When HfZrO4 (I4_1/a, tetragonal) (+4.5% (001) biaxial strain) is calculated with PBEsol (remark: doubtful), the lowest optical phonon at the zone centre (negative if imaginary) is -93.36 cm⁻¹.
We ran PBE on Ti2ReRu (Fm-3m) and found that its lowest optical phonon at the zone centre (negative if imaginary) is 173.1 cm⁻¹.
When InGaAl2N4 (P3m1, trigonal) is calculated with r2SCAN, the lowest optical phonon at the zone centre (negative if imaginary) is 86.98 cm⁻¹.
When CdO (P4_2/mnm, tetragonal) is calculated with PET-OMat-S (machine-learned potential), the lowest optical phonon at the zone centre (negative if imaginary) is 28.77 cm⁻¹.
We ran PBEsol on Mg4VN4 (P-43m, cubic) and found that its lowest optical phonon at the zone centre (negative if imaginary) is 181.8 cm⁻¹.
We ran MACE-MPA-0 (machine-learned potential) on In3O4 (Fd-3m, cubic) and found that its lowest optical phonon at the zone centre (negative if imaginary) is 76.47 cm⁻¹.
When ZrTa2N3 (C2/m, monoclinic) is calculated with MACE-MPA-0 (machine-learned potential), the lowest optical phonon at the zone centre (negative if imaginary) is -76.33 cm⁻¹.
When YScAlN3 (P3m1) is calculated with PBE, the lowest optical phonon at the zone centre (negative if imaginary) is 139.3 cm⁻¹ and the mean electronic relative permittivity is 9.280.
When Mg2GeSiN4 (Pc, monoclinic) (at 2.5 gigapascals) is calculated with r2SCAN, the lowest optical phonon at the zone centre (negative if imaginary) is 176.3 cm⁻¹, the mean electronic relative permittivity is 4.319 and the long-wavelength refractive index (mean over directions) is 2.078.
When a sheet of MoSe2 is calculated with LDA, the lowest optical phonon at the zone centre (negative if imaginary) is 171.0 cm⁻¹.
We ran EAM (force field) on Cu3Co (Fm-3m, cubic) (remark: not the ground state) and found that its lowest optical phonon at the zone centre (negative if imaginary) is 185.1 cm⁻¹.
When Ir2ZnB2 (I4/mmm, tetragonal) (-2.4% (001) biaxial strain) is calculated with PET-OMAD-S+D3(BJ) (machine-learned potential), the lowest optical phonon at the zone centre (negative if imaginary) is 131.7 cm⁻¹.
When SnGeO4 (Cmmm, orthorhombic) (+1% (001) biaxial strain) is calculated with rigid-ion Morse (force field), the lowest optical phonon at the zone centre (negative if imaginary) is 168.3 cm⁻¹.
We ran revPBE+D3(BJ) on CsKCl2 (Cmcm, orthorhombic) and found that its lowest optical phonon at the zone centre (negative if imaginary) is 27.31 cm⁻¹.
We ran PBE on monoclinic AgO (+0.8% (001) biaxial strain) and found that its lowest optical phonon at the zone centre (negative if imaginary) is 52.11 cm⁻¹.
We ran PBE on a two-dimensional (2D) nanosheet of CdCl2 (+1.6% equibiaxial in-plane strain) and found that its lowest optical phonon at the zone centre (negative if imaginary) is 117.4 cm⁻¹.
We ran PET-OMAD-S (machine-learned potential) on In3Ga4Sb7 (R3m, rhombohedral) and found that its lowest optical phonon at the zone centre (negative if imaginary) is 21.55 cm⁻¹.
We ran PET-OMat-S (machine-learned potential) on a sheet of GaTe and found that its lowest optical phonon at the zone centre (negative if imaginary) is 42.09 cm⁻¹.
We ran GFN1-xTB (tight binding) on SnSi3C4 (Amm2, orthorhombic) (+0.8% uniaxial strain parallel to [100]) and found that its lowest optical phonon at the zone centre (negative if imaginary) is 139.4 cm⁻¹.
We ran PBE on scheelite-type HfGeO4 (+1.5% uniaxial strain parallel to [110]) and found that its lowest optical phonon at the zone centre (negative if imaginary) is 130.7 cm⁻¹.
When TiAl (P4/nmm, tetragonal) (-0.5% uniaxial strain parallel to [100]) is calculated with PBEsol, the lowest optical phonon at the zone centre (negative if imaginary) is 103.7 cm⁻¹.
When Zr2As3PS12 (Pm) is calculated with PBE, the lowest optical phonon at the zone centre (negative if imaginary) is 50.27 cm⁻¹.
When TeSe5 (C2, monoclinic) (at 4.5 gigapascals) is calculated with PET-OMAD-S+D3(BJ) (machine-learned potential), the lowest optical phonon at the zone centre (negative if imaginary) is 49.69 cm⁻¹.
We ran MACE-MPA-0 (machine-learned potential) on BaZrS3 (P3m1, trigonal) and found that its lowest optical phonon at the zone centre (negative if imaginary) is 58.67 cm⁻¹.
We ran WC on a two-dimensional (2D) nanosheet of CdBrI and found that its lowest optical phonon at the zone centre (negative if imaginary) is 66.07 cm⁻¹.
When marcasite FeTe2 (-2% uniaxial strain parallel to [010]) is calculated with PET-OMat-S (machine-learned potential), the lowest optical phonon at the zone centre (negative if imaginary) is 98.65 cm⁻¹.
We ran PBE on Sr2HfTiO6 (I4/m, tetragonal) and found that its lowest optical phonon at the zone centre (negative if imaginary) is -36.34 cm⁻¹.
We ran PBEsol on K2S3 (Cmc21) and found that its lowest optical phonon at the zone centre (negative if imaginary) is 62.50 cm⁻¹, its mean electronic relative permittivity is 4.386 and its long-wavelength refractive index (mean over directions) is 2.094.
We ran PBEsol on V3Mo (Fm-3m, cubic) and found that its lowest optical phonon at the zone centre (negative if imaginary) is 234.2 cm⁻¹.
We ran revPBE on hexagonal VB2 and found that its lowest optical phonon at the zone centre (negative if imaginary) is 462.0 cm⁻¹.
When PtCoSi (F-43m) is calculated with SevenNet-0 (machine-learned potential), the lowest optical phonon at the zone centre (negative if imaginary) is 179.8 cm⁻¹.
When rutile-type MnF2 is calculated with LDA+U (remark: not the ground state), the lowest optical phonon at the zone centre (negative if imaginary) is 33.17 cm⁻¹.